Computed values

| formula | symmetry | method | formation enthalpy [eV atom⁻¹] |
|---|---|---|---|
| tetragonal TiCu2Ni2 | I4/mmm | r2SCAN meta-GGA | 0.0 |
| tetragonal ScZrTi2P2 | I4mm | PET-MAD-S 1.6 (machine-learned potential) | -1.3 |